DFT results

Task: estimate the LDA result for LaHgSbO (space group P4/nmm) (remark: without LO-TO splitting).
Answer: top zone-centre optical mode 372 cm⁻¹

Q: What does PBEsol give for TiOsTe (space group F-43m)?
A: The calculated band gap is 0.6 eV.

Task: estimate the HSE06 result for PbAl2O4 (space group P6322).
Answer: calculated band gap 4.4 eV

Q: What does r2SCAN+SOC give for LuSc₂S₄ (space group C2/m)?
A: The cell volume per atom is 21 A^3/atom.

Task: estimate the HSE06+D3(BJ) result for Hf₃Te₂ (space group I4/mmm).
Answer: cell volume per atom 23 A^3/atom

Task: estimate the PET-MAD-S 1.6 (machine-learned potential) result for Au₂Al₃ (space group P-3m1).
Answer: minimum optical phonon frequency ω_min at the Γ point (imaginary modes negative) 45.28 cm⁻¹

Q: What does mBEEF give for VWRhPt (space group Pmmm)?
A: The formation enthalpy is -0.5 eV atom⁻¹.

Task: estimate the PET-OMAD-S (machine-learned potential) result for CdPbGePAs (space group P1).
Answer: cell volume per atom 24 A^3/atom

Task: estimate the MGGAC result for BeHg₂Se₂Te (space group Imm2).
Answer: effective mass of electrons 0.13 m_0

Q: What does PBEsol give for Zn₇S₂Se₃Te₂ (space group R3m)?
A: The minimum optical phonon frequency ω_min at the Γ point (imaginary modes negative) is 26.98 cm⁻¹, the orientation-averaged phonon thermal conductivity at 300 K is 8.662 W m⁻¹ K⁻¹, the phonon thermal conductivity perpendicular to the c-axis at 300 K is 9.515 W m⁻¹ K⁻¹ and the direction-averaged lattice contribution to the thermal conductivity at 300 K with every element isotopically pure is 8.953 W m⁻¹ K⁻¹.

Q: What does HSE06 give for Cd₃STe₂ (space group Imm2) ((001) in-plane biaxial strain of -3%, no out-of-plane cell relaxation)?
A: The mean nearest-neighbor separation is 2.600 Å, the min. Te–1NN distance is 2.768 Å and the longest Te–neighbour distance in the first coordination sphere is 2.783 Å.

Task: estimate the MACE-MPA-0 (machine-learned potential) result for SrPd₂Ga (space group R-3m).
Answer: minimum optical phonon frequency ω_min at the Γ point (imaginary modes negative) 69.05 cm⁻¹